| Crystal | Symmetry | System | Method | Remark | Result |
|---|---|---|---|---|---|
| gallium nitride GaN | P63mc | Ti_Ga at the PSF on the (11-20) plane, R = 1/2[1-101], q = +1 | PBEsol on r²SCAN geometries | not checked against measurements | segregation energy at the site closest to the fault plane (negative = bound) -0.107 eV; ΔE_seg (most favorable site near the fault, negative = segregation favored) -0.100 eV |
| Al | Fm-3m | Al vacancy at the coherent twin boundary on (111) | RPBE on rescaled r²SCAN geometries (VASP) | not checked against measurements | segregation energy at the site closest to the fault plane (negative = bound) 0.054 eV; ΔE_seg (most favorable site near the fault, negative = segregation favored) -0.044 eV |
| BN | F-43m | C_N at the ISF on the (111) plane, charge state -1 | HSE06 on r²SCAN geometries | not checked against measurements | dopant segregation energy at the site closest to the fault plane, taken from the side of the polar fault with the lower dopant energy, negative values meaning segregation is favored 0.020 eV; dopant segregation energy at the most favorable site near the fault, taken from the side of the polar fault with the lower dopant energy, negative values meaning segregation is favored -0.029 eV |
| titanium silicide TiSi2 | Fddd | N substituting for Si at the (001) stacking fault, 1/4[110] translation, with b the shortest axis and c the longest | RPBE on r²SCAN geometries | not checked against measurements; the reference site may not be converged; a lower structure may be missing | segregation energy at the site closest to the fault plane (negative = bound) -0.173 eV |